{"formula": "zeta-niobium(V) oxide", "case": "N interstitial", "xc": "r2SCAN meta-GGA", "remark": "the spin is unsure; a lower state may be missing; this charge state isn't settled", "N site-projected magnetic moment inside the PAW augmentation sphere, defect charge 0 [μB]": 0.34}